Simulation summary

r²SCAN+rVV10 run on HfZr2STe5 in Cm finished: density of states within about 0.2 eV of the Fermi level = 0.177 states/eV per atom
DFT (PBEsol) run on Cd3PtGa3Ge2 in P-62m (remark: doubtful) finished: density of states within about 0.2 eV of the Fermi level = 0.442 states/eV per atom
DFT (PBEsol) run on Ru2Hf2C3 (ruthenium hafnium carbide) in C2/m, +2.25% axial strain along [001] at fixed cross-section finished: density of states within about 0.2 eV of the Fermi level = 0.529 states/eV per atom, energy relative to the unstrained cell = 6.667 meV/atom, uniaxial stress, positive in tension = 7.918 GPa
r2SCAN meta-GGA run on ZrHg2Sb (zirconium mercury antimonide) in I-4m2, -2.4% isotropic strain within the (001) plane finished: density of states within about 0.2 eV of the Fermi level = 0.420 states/eV per atom, mean Fermi velocity = 5.070 10⁵ m/s, energy relative to the unstrained cell = 13.18 meV/atom, mean in-plane stress, positive in tension = -4.232 GPa
r²SCAN+SOC run on U-Rh-Ga compound URhGa5 in P4/mmm, +2.4% axial strain along [100] at fixed cross-section finished: density of states within about 0.2 eV of the Fermi level = 0.691 states/eV per atom
r2SCAN meta-GGA run on V8Ta in I4/mmm, +1.5% biaxial strain in the (001) plane, other dimensions held finished: density of states within about 0.2 eV of the Fermi level = 1.588 states/eV per atom, mean in-plane stress, positive in tension = 5.995 GPa
r²SCAN-L run on Nb3Sn2 in P4/mbm finished: density of states within about 0.2 eV of the Fermi level = 0.736 states/eV per atom
DFT (PBEsol) run on Co-Ag-Cu compound CoAg3Cu4 in P2/m finished: density of states within about 0.2 eV of the Fermi level = 0.594 states/eV per atom, spin polarisation near the Fermi level = -49.74 %, shear modulus (Hill average) = 52.37 GPa, Young's modulus (Hill average) = 140.6 GPa, largest spin moment on one atom = 1.570 μB, Poisson's ratio (Hill average) = 0.343